{"formula": "adsorbed NH on a bare α-Al2O3 (0001) surface", "case": "coverage 0.73 × 10¹⁴ cm⁻², molecular state", "xc": "r2SCAN+rVV10", "energy cost of deforming the surface to its adsorbed geometry [eV]": 0.73, "deformation energy of the adsorbate [eV]": 0.01, "interaction energy of the deformed adsorbate and surface [eV]": -2.38, "E_ads,nl (nonlocal dispersion part of the adsorption energy) [eV]": -0.12, "ΔZPE_ads [eV]": 0.21, "largest harmonic wavenumber of the adsorbed species [cm-1]": 3417}
{"formula": "C2H6 adsorbate on the clean (111) surface of platinum", "case": "coverage 0.94 × 10¹⁴ cm⁻², molecular state", "xc": "r2SCAN+rVV10", "energy cost of deforming the surface to its adsorbed geometry [eV]": 0.00, "deformation energy of the adsorbate [eV]": 0.01, "interaction energy of the deformed adsorbate and surface [eV]": -0.39, "E_ads,nl (nonlocal dispersion part of the adsorption energy) [eV]": -0.24}